First-principles data

Ag(111)/CaWO4(101) junction by r2SCAN+rVV10 => d_min (film–substrate) 2.44 Å, interface dipole potential step ΔV 0.926 eV
TaAs2(20-1)/SiC2N4(100) junction by r2SCAN+rVV10 => d_min (film–substrate) 2.08 Å, interface dipole potential step ΔV -1.03 eV
Ag(111)/BiO2(100) junction by r2SCAN+rVV10 => d_min (film–substrate) 2.31 Å, interface dipole potential step ΔV 0.552 eV
VN(100)/RbCaF3(100) junction by r2SCAN+rVV10 => d_min (film–substrate) 2.28 Å, interface dipole potential step ΔV 1.79 eV
Cu(111)/Ba2Bi2O5(10-1) junction by r2SCAN+rVV10 => d_min (film–substrate) 2.01 Å, interface dipole potential step ΔV 2.27 eV
Pd(110)/LiZnP(110) junction by r2SCAN+rVV10 => d_min (film–substrate) 2.25 Å, interface dipole potential step ΔV 0.842 eV
RuO2(100)/GaP(110) junction by r2SCAN+rVV10 => d_min (film–substrate) 1.63 Å, interface dipole potential step ΔV 0.741 eV
Ag(100)/PdSe2(001) junction by r2SCAN+rVV10 => d_min (film–substrate) 2.69 Å, interface dipole potential step ΔV -0.398 eV
Ag(111)/CaP(10-10) junction by r2SCAN+rVV10 => d_min (film–substrate) 2.66 Å, interface dipole potential step ΔV 1.90 eV
R-3m PdCoO2(0001) on Pnna SnWO4(010) by r2SCAN+rVV10 => d_min (film–substrate) 2.10 Å, interface dipole potential step ΔV 3.80 eV
P-6m2 WC(10-11) on P63/mmc SrAgP(0001) by r2SCAN+rVV10 => d_min (film–substrate) 2.39 Å, interface dipole potential step ΔV -0.429 eV
NdSe(100)/Ti2Se(010) junction by r2SCAN+rVV10 => d_min (film–substrate) 2.53 Å
In(001)/BaS(100) junction, lattice match 2 by r2SCAN+rVV10 => d_min (film–substrate) 2.83 Å, interface dipole potential step ΔV 1.74 eV
Sn(101)/B6O(10-11) junction by r2SCAN+rVV10 => d_min (film–substrate) 2.25 Å, interface dipole potential step ΔV -1.39 eV
Pt(111)/RbNdO2(0001) junction by r2SCAN+rVV10 => d_min (film–substrate) 3.41 Å, interface dipole potential step ΔV 4.11 eV
ZrB12(100)/GeS(001) junction, lattice match 3 by r2SCAN+rVV10 => d_min (film–substrate) 1.91 Å, interface dipole potential step ΔV -0.517 eV
Ti2O(01-11)/Ba4Ta2O9(0001) junction by r2SCAN+rVV10 => d_min (film–substrate) 2.06 Å
PtSi(011)/Au2O3(010) junction by r2SCAN+rVV10 => d_min (film–substrate) 1.64 Å, interface dipole potential step ΔV -1.26 eV
Ir(100)/Cu3VSe4(100) junction, lattice match 2 by r2SCAN+rVV10 => d_min (film–substrate) 2.45 Å
HfW2(110)/LaGaO3(001) junction by r2SCAN+rVV10 => d_min (film–substrate) 2.06 Å, interface dipole potential step ΔV 0.306 eV
SrGd2O4(001)/cubic C(110) junction by r2SCAN+rVV10 => d_min (film–substrate) 1.41 Å
WN(0001)/Sr4P2O(001) junction by r2SCAN+rVV10 => d_min (film–substrate) 2.37 Å, interface dipole potential step ΔV 3.22 eV
Au(110)/Ca2Nb2O7(110) junction by r2SCAN+rVV10 => d_min (film–substrate) 2.23 Å, interface dipole potential step ΔV 0.499 eV
Fm-3m NbN(100) on R-3m BaNiF6(11-20) by r2SCAN+rVV10 => d_min (film–substrate) 1.92 Å, interface dipole potential step ΔV -3.90 eV
Cu2CdGeTe4(103)/Si(100) junction, lattice match 2 by r2SCAN+rVV10 => d_min (film–substrate) 2.28 Å, interface dipole potential step ΔV 0.258 eV
WTe2(001)/LaSb5O12(10-11) junction by r2SCAN+rVV10 => d_min (film–substrate) 1.91 Å, interface dipole potential step ΔV -2.13 eV
cubic C(110)/K2SnCl6(110) junction by r2SCAN+rVV10 => d_min (film–substrate) 2.90 Å
Mg(10-10)/AlGaN2(010) [wurtzite (10-10)] junction by r2SCAN+rVV10 => d_min (film–substrate) 2.01 Å, interface dipole potential step ΔV -1.02 eV
NdSe(100)/RbLuSe2(0001) junction by r2SCAN+rVV10 => d_min (film–substrate) 3.52 Å, interface dipole potential step ΔV 0.986 eV
Bi2TeO6(010)/AlP(100) junction by r2SCAN+rVV10 => d_min (film–substrate) 1.82 Å, interface dipole potential step ΔV -1.23 eV
VIr3(111)/BaSi2O5(100) junction by r2SCAN+rVV10 => d_min (film–substrate) 3.12 Å, interface dipole potential step ΔV 1.58 eV
HfB2(10-11)/Bi2Se3O10(110) junction by r2SCAN+rVV10 => d_min (film–substrate) 1.42 Å, interface dipole potential step ΔV -0.332 eV